DFT results

LDA predicts that Bi3SbSi6S18 in P3 (remark: doubtful: it includes the strain energy of another functional's geometry) has a mixing energy relative to Bi$_{2}$Si$_{3}$S$_{9}$ and Sb$_{2}$Si$_{3}$S$_{9}$ in the P63/m structure of 0.946 meV atom⁻¹.